Crystal; Symmetry; Method; Remark; E_f [eV/atom]
VRu₂MoN₄; No. 156; RPA@r2SCAN; -; 0.03
cubic antiperovskite Ca₃GeO; No. 221; HSE; doubtful: it includes the strain energy of another functional's geometry; -1.60